Simulation summary

| formula | case | method | result |
|---|---|---|---|
| isolated neutral Se–Xe diatomic system | lowest-energy electronic state found | scalar-relativistic r2SCAN | highest occupied orbital energy (0.7 Å apart) -3.72 eV; highest occupied orbital energy (0.8 Å apart) -3.74 eV; highest occupied orbital energy (0.9 Å apart) -3.89 eV; highest occupied orbital energy (1 Å apart) -4.08 eV; highest occupied orbital energy (1.1 Å apart) -4.24 eV; highest occupied orbital energy (1.2 Å apart) -4.38 eV |
| isolated neutral Be–As diatomic system | lowest-energy electronic state found | scalar-relativistic r2SCAN | highest occupied orbital energy (0.1 Å apart) -2.33 eV; highest occupied orbital energy (0.125 Å apart) -2.20 eV; highest occupied orbital energy (0.15 Å apart) -2.27 eV; highest occupied orbital energy (0.2 Å apart) -2.46 eV; highest occupied orbital energy (0.25 Å apart) -2.49 eV; highest occupied orbital energy (0.3 Å apart) -2.50 eV |